| formula | space group | case | method | remark | result |
|---|---|---|---|---|---|
| BiTeCl (bismuth tellurium chloride) | P63mc, no. 186 | neutral Bi_{Te} center, (0001) biaxial strain ε = -1% (indexed on the ordered crystal's axes), 24 atoms per cell, elemental reference states | PBE+D3(BJ) | - | formation enthalpy 1.40 eV |
| HgMg5S4Se2 | Cm, no. 8 | - | r2SCAN+D4 | - | electron band mass 0.26 m_0 |
| Bi4Sn3GeO14 | R-3m, no. 166 | - | SevenNet-l3i5+D3(BJ) (machine-learned potential) | - | Debye temperature (elastic) 399.5 K |
| ScHO2 | Cmc21, no. 36 | - | rev-vdW-DF2 | doubtful | harmonic average of the effective mass of holes over crystal directions 1.127 m_0 |